BiPtS [P213] by r²SCAN => density 11.30 g/cm³, energy above competing phases 57 meV/atom, cohesive energy 4.00 eV/atom, states at Fermi level 0.47 per eV per atom